Simulation summary

Within HSE06+D3, Na2VTe2 (space group R-3m) is found to have a formation energy of -0.8 eV atom⁻¹. DyAuAl (space group Pnma) was studied in r²SCAN, where its formation energy equals -0.9 eV atom⁻¹. Within HSE06, half-Heusler ScRhTe is found to have a formation energy of -1.4 eV atom⁻¹. LiZr2Rh2CuPbSn (space group R3m) was studied in r²SCAN+rVV10, where its formation energy equals -0.6 eV atom⁻¹.